With DFT (PBEsol), we obtain for the band of the scissor of OH2 bonded to La (one mode per cell) at the reacting site after the step La-O-H* + Hf(NMe2)4 → La-O-Hf(NMe2)3* + HNMe2 (earlier: LaCp3 binds at O-H and loses Cp as CpH, then H2O replaces the grafted group's Cp with OH, releasing CpH (twice)) on (101) surface of α-cristobalite SiO2 with 4.9 Q³ silanols/nm² (1.6 nm² supercell) (remark: such values missed their lab check in r2SCAN+rVV10; another conformer than in r2SCAN+rVV10; other bonds also changed, which the equation doesn't show; the product may have lower forms) a harmonic wavenumber of 1545 cm-1.

With rev-vdW-DF2, we obtain for the band of the bend of OH bonded to two Zn (the 3rd highest in wavenumber of 3 such; one mode per cell) at the reacting site before the step O-MoO2Cl* + H2O → O-MoO2(OH)* + HCl (earlier: MoO2Cl2 binds at O-H and loses Cl as HCl) on a-InGaZnO4 surface at a coverage of 6.9 OH/nm² (1.2 nm² supercell) (remark: such values missed their lab check in r2SCAN+rVV10; one small patch, and a learned potential made the glass) a harmonic wavenumber of 843 cm-1.

With DFT (PBEsol), we obtain for the band of the As-H stretch of AsH2 bonded to Ge (one mode per cell) at the reacting site after the step AsH3(g) → AsH2* + H* (at two bonded surface atoms (bare Ge and bare Ge)) on otherwise H-covered Si(110) (1.3 nm² cell) (remark: the product may have lower forms) a harmonic wavenumber of 2125 cm-1.

With DFT (PBEsol), we obtain for the band of the scissor of NH2 bonded to Hf and Si (2 modes per cell) at the reacting site after the step N-H* + N-Hf(NH2)3* → (N)2Hf(NH2)2* + NH3 (earlier: HfCl4 binds at N-H and loses Cl as HCl, then NH3 replaces the grafted group's Cl with NH2, releasing HCl (three times)) on β-Si3N4(0001) functionalized with NH2 at 6.0/nm² and NH at 6.0/nm² (1.5 nm² supercell) (remark: such values missed their lab check in r2SCAN+rVV10; the product may have lower forms) a harmonic wavenumber (intensity-weighted mean) of 1491 cm-1.

With r²SCAN+rVV10, we obtain for the band of the symmetric Ru-C stretch of CH3 bonded to three Ru (one mode per cell) at the reacting site after the step OMe* → O* + CH3* (earlier: OMe is adsorbed alone) on clean Ru(0001) (1.0 nm² supercell) (remark: such values missed their lab check in r2SCAN+rVV10; the product may have lower forms) a harmonic wavenumber of 388 cm-1 and a harmonic wavenumber with D in place of H of 363 cm-1.